Calculated properties

gas-phase reaction Pt(C2H4)(CO)3 → Pt(CO)3 + C2H4 / PBE0-D3(BJ) / r(Pt-C), leaving ligand, reactant geometry: 2.317 Å / Σ(Wiberg-Mayer bond orders) to the leaving ligand: 0.54 / net Bader charge on the leaving group in the reactant: 0.05 e / bond snapping energy (electronic, unrelaxed fragments): 119 kJ mol⁻¹